Computed values

At the DFT-r2SCAN level, hexagonal CaCd7O8(11-20) in P-6m2 shows a surface energy of 0.92 J/m². At the the study of a defect (r2SCAN+rVV10, against HSE06's band edges) level, Sn replacing Te in monoclinic Ag2Ga2Te3S in C2 shows a defect's formation energy in mid-gap, under the growth that favours it of 1.81 eV and a defect's formation energy in mid-gap on its cheapest site, under the growth that favours it of 1.81 eV.